Computed values

a single Au adatom on monolayer MoS2 under 3% of biaxial tension; r²SCAN+rVV10; adatom–S bond length (shortest) at the most stable site: 2.30 Å; z_ad − z_top(clean) at the lowest-energy site: 2.27 Å; Bader charge at the most stable site: -0.05 e; abs(m_s) of the adatom from Hirshfeld partitioning, lowest-energy adsorption site: 0.63 μ_B